Within rev-vdW-DF2, NbBr5(ads) → NbBr4(ads) + Br(ads) on NbSi2(10-12) (Si termination, Si precoverage 13.7 nm⁻²) (A = 1.53 nm²) (remark: the layer has a lower arrangement that the search missed; the barrier may be too high, as the path starts above the reactants' lowest state; the surface itself rearranges) is found to have a Nb-Br bond length in the transition state (breaking bond) of 4.23 Å, a magnitude of the TS imaginary frequency with the slab atoms held fixed of 19 1/cm, a Q_ads^TS (Bader, net) of -0.90 e and a ZPE(TS) − ZPE(reactant state) of -0.01 eV.